DFT results

With DFT-r2SCAN, we obtain for the (001) surface of Na4SnSe4 (P-421c) (10.9 Å film) an average nearest-neighbor distance of 2.706 Å, a slab thickness between the outermost nuclei of 10.06 Å and a minimum interatomic distance of 2.520 Å.
Calculations on trigonal LiLaAg2P2(10-10) (P-3m1) (7.4 Å thick layer) with DFT-PBEsol yield an average nearest-neighbor distance of 2.541 Å, a slab thickness between the outermost nuclei of 5.810 Å and a minimum interatomic distance of 2.406 Å.
Calculations on monoclinic Ca2Mg3Au2Ga(010) (Cm) (6.5 Å thick layer) with DFT-r2SCAN yield an average nearest-neighbor distance of 2.770 Å, a slab thickness between the outermost nuclei of 4.400 Å and a minimum interatomic distance of 2.630 Å.
With DFT-r2SCAN, we obtain for monoclinic Y2Pt2In3(110) (C2/m) (11.9 Å thick layer) an average nearest-neighbor distance of 2.754 Å, a slab thickness between the outermost nuclei of 10.36 Å and a minimum interatomic distance of 2.644 Å.
With DFT-PBEsol, we obtain for a (110) thin film of ThSe (t ≈ 10 Å, outermost Th atoms replaced with La) an average nearest-neighbor distance of 3.091 Å, a vertical distance between the top and bottom atoms of 7.614 Å and a minimum distance d_min from a substitution site to any atom in the rest of the slab of 3.086 Å.
Calculations on cubic Pu3Ga(311) (5.4 Å thick layer) with DFT-PBEsol (remark: not the ground state) yield an average nearest-neighbor distance of 2.940 Å, a slab thickness between the outermost nuclei of 4.079 Å and a minimum interatomic distance of 2.877 Å.
With DFT-r2SCAN, we obtain for hexagonal Sc2SnN(11-20) (P63/mmc) (6.5 Å thick layer) an average nearest-neighbor distance of 2.312 Å, a slab thickness between the outermost nuclei of 4.877 Å and a minimum interatomic distance of 2.051 Å.
With DFT-r2SCAN, we obtain for the (001) surface of Ni2HfSi (Pmma) (18.1 Å film) an average nearest-neighbor distance of 2.412 Å, a slab thickness between the outermost nuclei of 16.36 Å and a minimum interatomic distance of 2.294 Å.
Calculations on trigonal In2GaPSb2(11-20) (P3m1) (6.5 Å thick layer) with DFT-r2SCAN yield an average nearest-neighbor distance of 2.601 Å, a slab thickness between the outermost nuclei of 5.232 Å and a minimum interatomic distance of 2.520 Å.
With DFT-HSE06, we obtain for cubic MnTiF6(001) (Fm-3m) (15.8 Å thick layer) an average nearest-neighbor distance of 1.885 Å, a slab thickness between the outermost nuclei of 15.73 Å and a minimum interatomic distance of 1.753 Å.
Calculations on tetragonal Ta5Nb4Pt(101) (P4/mmm) (9.6 Å thick layer) with DFT-r2SCAN yield an average nearest-neighbor distance of 2.732 Å, a slab thickness between the outermost nuclei of 8.585 Å and a minimum interatomic distance of 2.644 Å.
With DFT-r2SCAN, we obtain for monoclinic Au2Ag8In(100) (C2/m) (14.2 Å thick layer) an average nearest-neighbor distance of 2.847 Å, a slab thickness between the outermost nuclei of 13.31 Å and a minimum interatomic distance of 2.761 Å.
With DFT-r2SCAN, we obtain for the (100) surface of matlockite-type BaFCl (P4/nmm) (6.5 Å film) an average nearest-neighbor distance of 2.738 Å, a slab thickness between the outermost nuclei of 4.497 Å and a minimum interatomic distance of 2.505 Å.
With DFT-PBEsol, we obtain for a (11-20) film of LaIrZn (about 11 Å thick, with Ru for the outermost Ir) an average nearest-neighbor distance of 2.611 Å, a vertical distance between the top and bottom atoms of 8.731 Å and a minimum distance d_min from a substitution site to any atom in the rest of the slab of 2.392 Å.
With DFT-r2SCAN, we obtain for tetragonal HfFeGe(001) (P4/nmm) (18.7 Å thick layer) an average nearest-neighbor distance of 2.500 Å, a slab thickness between the outermost nuclei of 15.73 Å and a minimum interatomic distance of 2.416 Å.
Calculations on hexagonal InAl2P2As(10-10) (P63mc) (6.9 Å thick layer) with DFT-HSE06 yield an average nearest-neighbor distance of 2.392 Å, a slab thickness between the outermost nuclei of 5.512 Å and a minimum interatomic distance of 2.259 Å.